DFT results

At the the study of doping limits (r2SCAN+rVV10, against HSE06's band edges) level, tetragonal MgHgCd2S4 (I-42m, #121) shows a n-type doping limit below the conduction-band bottom of -0.16 eV, a p-type doping limit above the valence-band top of 0.31 eV and a lower doping limit of -0.16 eV.
At the the study of doping limits (r2SCAN, against HSE06's band edges) level, ZnO shows a n-type doping limit below the conduction-band bottom of -1.87 eV and a p-type doping limit above the valence-band top of 0.03 eV.
According to the study of doping limits (r2SCAN+rVV10, against HSE06's band edges), Cd3TeSe2 (Fdd2) has a n-type doping limit below the conduction-band bottom of -0.68 eV and a p-type doping limit above the valence-band top of -0.08 eV.
At the the study of doping limits (r2SCAN+rVV10, against HSE06's band edges) level, hexagonal Cs3OBr (P63/mmc, #194) shows a n-type doping limit below the conduction-band bottom of -0.51 eV and a p-type doping limit above the valence-band top of 0.48 eV.
At the the study of doping limits (r2SCAN, against HSE06's band edges) level, NdZnAsO (P4/nmm) shows a n-type doping limit below the conduction-band bottom of 0.54 eV, a p-type doping limit above the valence-band top of -0.80 eV and a lower doping limit of -0.80 eV.
At the the study of doping limits (r2SCAN, against HSE06's band edges) level, orthorhombic Ag2(NO3)I (P212121, #19) shows a n-type doping limit below the conduction-band bottom of 1.55 eV and a p-type doping limit above the valence-band top of 0.48 eV.
At the the study of doping limits (r2SCAN, against HSE06's band edges) level, monoclinic Cu2ZnSnTeSe3 (Cm, #8) shows a n-type doping limit below the conduction-band bottom of 0.19 eV and a p-type doping limit above the valence-band top of -0.09 eV.
According to the study of doping limits (r2SCAN, against HSE06's band edges), Al2Si2O7 (C2/c) has a n-type doping limit below the conduction-band bottom of 1.584 eV and a p-type doping limit above the valence-band top of 1.21 eV.